Calculated properties

At the transition-state theory on HSE06-D3(BJ)//r2SCAN+rVV10 level, the reaction O-SiH(NMe2)2* → O-SiH2(NMe2)* + MeN=CH2 (β-hydride elimination; following O-H* + SiH(NMe2)3 → O-SiH(NMe2)2* + HNMe2; the grafted Si is bonded to one O of the surface) on amorphous SiO2 with 4.1 OH/nm² (1.45 nm² cell) (remark: not checked against measurements; one patch of a glass that a learned potential made) shows a log10 k (k in s⁻¹) at 100 °C of -29.1, a log10 k (k in s⁻¹) at 200 °C of -20.4, a log10 k (k in s⁻¹) at 300 °C of -14.8 and a log10 k (k in s⁻¹) at 400 °C of -10.8.
At the PBEsol level, lanthanum-doped HfO2 in the polar Pca2_1 phase, La on 12.5% of cation sites with compensating V_O on 3.12% of O sites ((001) film at 0% biaxial strain, one quasi-random Hf28La4O62 cell, single domain, axis 1 the long one and 3 along the polarization as counted from fluorite) (remark: not checked against measurements) shows a piezoelectric modulus d33,f of a laterally clamped film along the surface normal of -1.85 pm/V.
According to r2SCAN, a Zn atom (bonded to 5 O; 3.56 Å from the defect) at an O vacancy holding one H (charge -1; as H on metal; the missing O was bonded to 2 In, 1 Ga and 1 Zn; nearest metals Zn at 1.7 Å, Ga at 1.7 Å, In at 2.0 Å, In at 2.3 Å and Zn at 3.2 Å) in a-InGaZnO4 obtained at a quenching rate of 3 K ps⁻¹ (remark: not checked against measurements; a learned potential made the glass; it may ionize in a larger cell; metals trap two of the electrons, and in HSE06 such forms are almost never as stable as charge +1; without the cell's charged background, about 0.2 eV higher per unit of positive charge; with the core hole its sign may differ) has a Zn 1s XPS binding energy shift (initial-state approximation) referenced to the mean of all Zn sites in the defect-free film of -0.27 eV and a Zn 1s binding energy shift without final-state effects, relative to the same atom in the absence of the defect of -0.25 eV.
At the r2SCAN level, a Zn atom (bonded to 4 O at 1.94 to 2.11 Å) in amorphous phase of In-Ga-Zn-O with 1:3:2 cation stoichiometry (defect-free, quenched sample 2) (remark: such values missed their lab check; a learned potential made the glass) shows a QCC C_Q for Zn-67 of 21.8 MHz and a η (EFG) of 0.08.
According to scalar-relativistic r2SCAN, the isolated neutral Ar–Ag diatomic system (lowest electronic state found, the interaction energy over the bare nuclei's repulsion) (remark: not checked against measurements) has a φ(r = 0.25 Å) of 0.183, a φ(r = 0.3 Å) of 0.147, a φ(r = 0.35 Å) of 0.117, a φ(r = 0.4 Å) of 0.0934, a φ(r = 0.45 Å) of 0.0758 and a φ(r = 0.5 Å) of 0.0624.
According to r2SCAN+rVV10, wurtzite GaN co-doped with Zn (25% of cation sites) and Nb (12.5% of cation sites) (stress-free, one quasi-random Ga30Zn12Nb6N48 cell, uniform polarization reversal through the layered hexagonal structure) (remark: not checked against measurements) has an activation barrier for ferroelectric switching of 277.0 meV per formula unit, a relative energy of the reversed state (initial state = 0, dopants not redistributed) of -2.6 meV per formula unit and a P_sp (half the switching charge along c) of 128.6 μC/cm².
At the CCSD(T)//ωB97X-D3(BJ) level, the electron-induced fragmentation of a free Y(OH) molecule into a singly charged yttrium cation, neutral OH and 2 outgoing electrons (remark: not checked against measurements; a ground state's spin is unsure) shows a thermochemical onset at 0 K of 11.86 eV.
According to DD-r2SCAN, the point defect Hg_Hf in monoclinic HfO2 (P2_1/c, No. 14) (net spin 1 μB at charge -3 and 0 μB at charge -4, in a metastable form at charge -4) (remark: one charge is never the lowest (negative U)) has a configuration-coordinate difference ΔQ between the q = -3 and q = -4 equilibrium geometries of 15.96 amu^½ Å and a peak atomic displacement for the -3/-4 charge-state pair of 1.11 Å.
At the CCSD(T)//PBE0-D3(BJ) level, the gas-phase reaction InHF2 → InHF + F (remark: not checked against measurements) shows a BDE at 298 K of 464.0 kJ mol⁻¹.
At the LAK on r2SCAN geometries level, the F-43m InAs host with selenium incorporated at 3.7% of the arsenic lattice positions (6.6×10²⁰ cm⁻³) (periodic array of neutral dopants, at the undoped r2SCAN+rVV10 lattice, no spin-orbit coupling) (remark: not checked against measurements) shows a n/N_D of 1.
At the r2SCAN-D4//ωB97X-D3(BJ) level, gas-phase negative ion formation via e⁻ + IrOBr3 → IrOBr2⁻ + Br (remark: not checked against measurements) shows a thermochemical onset at 0 K of -0.73 eV.
At the HSE06 on r2SCAN geometries level, an H atom (neighbours Ga at 1.63 Å (which has 4 O), Ga at 1.95 Å (4 O); nearest O at 2.38 and 2.40 Å) at an O vacancy holding two H (charge +2; as one H on metal and a hydroxyl; the missing O was bonded to 3 Ga; nearest metals Ga at 1.8 Å, Ga at 1.9 Å, Ga at 2.2 Å, Ga at 2.8 Å and Ga at 2.9 Å) in am-Ga2O3 (remark: such values missed their lab check, which had only other elements; a learned potential made the glass) shows a NQCC C_Q for ²H of 0.059 MHz and a η (EFG) of 0.55.
At the HSE06 level, the point defect Pt_Ga in zinc-blende GaAs (F-43m, No. 216) (net spin 2 μB at charge +1 and 3 μB at charge 0) (remark: the spin is unsure; such barriers missed their lab check, and real ones can be far lower) shows an electron capture barrier E_b (classical, CCD, initial charge state q = +1) of 2.21 eV and a Marcus activation energy for hole capture by the defect in charge state 0 of 0.03 eV.
According to r2SCAN, the point defect S_i in zinc-blende Si0.5Ge0.5 (an ordered alloy, in the lowest form on its migration path) (remark: a rival form or path lies close; not checked against measurements) has a minimum principal component of the elastic dipole tensor for q = 0 (positive = expansive) of 3.7 eV, an intermediate eigenvalue of the elastic dipole tensor in charge state 0 (positive for lattice expansion) of 6.0 eV and a largest principal value of the elastic dipole tensor in charge state 0 (positive for lattice expansion) of 24.8 eV.
According to r2SCAN+rVV10, the reaction O-H* + Hf(OMe)4 → O-Hf(OMe)3* + MeOH (first ligand exchange) on α-phase Al2O3(0001) surface after hydroxylation, with an areal density of bridging OH of 15.3 nm⁻² (1.37 nm² cell) has a Bader net atomic charge on the reacting H atom, transition state of 0.65 e and a Bader net atomic charge on the reacting Hf atom, transition state of 2.71 e.
According to ωB97M-V/SMD//B3LYP-D4, the third transition state in the aqueous cleavage of the Si-N bond of SiF3-NHSiH3 (a cluster model of silicon nitride) by water (helped by ethylenediamine) (3 further explicit waters, etchant at 1 mol/L, associative path; at this point: H transfer) has a WBI of the Si–N bond to the leaving group of 0.58, an IAO charge on the central Si atom of 1.99 e and an IAO charge on the leaving N of -1.04 e.
According to detailed balance with unit sticking on optB88-vdW//rev-vdW-DF2, the Al(CH3)F2 adsorbate on Rh(211) (remark: the same calculation in rev-vdW-DF2 missed its lab check on binding energies; some starts fell apart, so it may be short-lived) has a base-10 logarithm of the desorption rate constant in s⁻¹ at 200 °C of -2.3, a base-10 logarithm of the desorption rate constant in s⁻¹ at 300 °C of 1.0 and a base-10 logarithm of the desorption rate constant in s⁻¹ at 400 °C of 3.3.
According to ωB97X-D3(BJ), gaseous ZrOCl2⁻ (doublet, anion of: dichlorooxozirconium) has a q_Hirshfeld(Zr) of 0.32 e, a q_Hirshfeld(O) of -0.56 e, a net charge on each Cl atom from Hirshfeld population analysis of -0.38 e, a net Hirshfeld spin population at the Zr site of 0.95, a net Hirshfeld spin population at the O site of 0.01 and a Hirshfeld ρ_s per Cl atom of 0.02.
According to PBEsol, Ru (P6_3/mmc, No. 194) (in compression along [0001], other stresses relaxed) (remark: not checked against measurements) has an ideal strength in compression (first peak of true stress vs. strain) of 77.7 GPa and a compressive strain (L_0 − L)/L_0 at the stress peak of 15.1 %.
At the LDA on PBEsol geometries level, randomly placed Al vacancies in ZrAl (Cmcm) (6.2 per 100 lattice sites, or 12% of the Al sites) (remark: run without spin, though such a defect may be magnetic) shows a density of states at the Fermi level of 0.85 states/(eV atom).
At the transition-state theory on ωB97M-V//r2SCAN+rVV10 level, the reaction Ru(tmm)(CO)3 → Ru(tmm)(CO)2* + CO (Ru(tmm)(CO)3 = tricarbonyl(trimethylenemethane)ruthenium) on amorphous Ta2O5 with 4.7 OH/nm² (1.27 nm² cell, gas at 10 Pa) (remark: r2SCAN+rVV10 missed its lab check on sticking probabilities; one patch of a glass that a learned potential made; the slab has a lower form) shows an Arrhenius activation energy of the surface reaction starting from the adsorbed state at 250 °C of 1.65 eV, a log10[k(250 °C)/s⁻¹] for the adsorbed precursor state reacting of -3.2, a log10 of the reverse rate constant in s⁻¹ at 250 °C of 6.7 and a log10 γ (γ = reaction probability per collision) at 250 °C of -11.7.
According to HSE06 on r2SCAN geometries, In2O3 (Ia-3) doped on In sites at an atomic ratio Mo/(Mo + In) = 6.25% (1.9×10²¹ cm⁻³) (periodic array of neutral dopants, site beside 6 O, at the undoped r2SCAN lattice, site symmetry -3, no spin-orbit coupling) (remark: not checked against measurements; another form is close in energy, and other methods may prefer it) has a theoretical mean energy of the majority-spin Mo d level in the gap (above the valence band edge) of 2.46 eV, a theoretical bottom of the majority-spin Mo d level in the gap (above the valence band edge) of 2.36 eV, a theoretical top of the majority-spin Mo d level in the gap (above the valence band edge) of 2.51 eV, a filling of the majority-spin Mo d level in the gap of 100 % and a share on Mo of the majority-spin Mo d level in the gap of 78 %.
At the CCSD(T)//ωB97X-D3(BJ) level, gaseous Sn(OAc) (name: (acetato)tin) (remark: not checked against measurements) shows a vertical ionization energy of 6.72 eV, an IE_ad of 6.58 eV, a vertical electron affinity of 0.48 eV, an AEA with rearrangement upon electron attachment of 0.83 eV and an anion VDE (rearranged anion structure) of 1.46 eV.
According to r2SCAN+rVV10, the etch step (*Si)2(*SiH)SiH + H2(g) → (*Si)2SiH2 + *SiH2 (H2 breaking the Si-Si dimer bond) on (2×1)-reconstructed Si(100) carrying one H on every dimer atom (1.18 nm² cell) (remark: this method missed its lab check on barriers) has an activation barrier relative to the adsorbed state of 2.53 eV, a transition-state energy relative to the separated reactants of 2.50 eV, a barrier height for the reverse reaction of 2.71 eV and a max_(i<j) (E_j − E_i) along the reaction path of 2.53 eV.